RPBE//rev-vdW-DF2 predicts that the elementary step RuI2* + * → RuI* + I* on Ru(0001) has an activation barrier from the adsorbed reactant of 0.08 eV. rev-vdW-DF2 gives the elementary step NH3* + * → NH2* + H* on Mo(321) (remark: this method missed its lab check) an activation barrier from the adsorbed reactant of 0.65 eV and an energy of the transition state relative to the gas-phase reactant of -0.54 eV.